Computed values

Task: estimate the PBEsol result for Cs2HgPo2 in C2/m, no. 12.
Answer: average volume per atom 51.3 Å³/atom

Q: What does r2SCAN give for GaMn5 in Cmmm, no. 65 (under biaxial strain of +1% in the (001) plane) (remark: doubtful)?
A: The near-Fermi-level density of states (DOS, window half-width ≈ 0.2 eV) is 0.846 states/eV per atom, the DOS spin polarization near EF is 22.76 % and the highest spin moment of any atom is 3.149 μB.

Task: estimate the rigid-ion Morse (force field) result for BaMg2O7Si2 in C2/c, no. 15 (uniaxial strain ε = -1% along [100]).
Answer: E_strain 0.270 meV atom⁻¹ and uniaxial stress σ (positive in tension) -0.653 GPa

Q: What does r2SCAN+SOC give for Sc4Te3Ti in Pm-3m, no. 221?
A: The near-Fermi-level density of states (DOS, window half-width ≈ 0.2 eV) is 1.043 states/eV per atom and the largest orbital moment magnitude on any atom is 0.040 μB.

Task: estimate the PBEsol result for ordered HgS0.25Te0.75 in P-43m, no. 215 (under biaxial strain of +1.5% in the (001) plane).
Answer: average volume per atom 32.4 Å³/atom

Q: What does v2-sregTM give for Mn2Pb3Sn in Fmm2, no. 42 (under biaxial strain of +2.4% in the (001) plane)?
A: The near-Fermi-level density of states (DOS, window half-width ≈ 0.2 eV) is 0.813 states/eV per atom, the DOS spin polarization near EF is -31.28 % and the highest spin moment of any atom is 3.306 μB.

Q: What does r2SCAN give for La2NbO8Ta in C2, no. 5 (+1.6% (100) biaxial strain, out-of-plane dimension fixed)?
A: The conduction-band effective mass is 2.57 m0.

Q: What does PBEsol give for Ba2LaO6Ta in P21/c, no. 14 (under +2.25% shear between [001] and [010])?
A: The computed E_gap is 3.57 eV.

Task: estimate the r2SCAN result for CuMg3O4 in R-3m.
Answer: computed E_gap 0.00 eV

Task: estimate the r2SCAN result for Mo3Ru3Ga2 in R3m (+2% biaxial strain in the (0001) plane).
Answer: average volume per atom 14.8 Å³/atom

Q: What does PET-OMAD-S (machine-learned potential) give for sigma-Ta2Al in P42/mnm (+3.6% biaxial strain in the (110) plane)?
A: The average volume per atom is 17.5 Å³/atom.

Q: What does r2SCAN+D3(BJ) give for BrClI4Zr2 in Pm, no. 6?
A: The unit-cell edge length a is 7.173 Å, the b is 6.460 Å, the c-axis lattice parameter is 7.180 Å, the ρ is 4.587 g cm⁻³, the mean nearest-neighbor separation is 2.749 Å and the lattice angle β of the conventional cell is 118.8 °.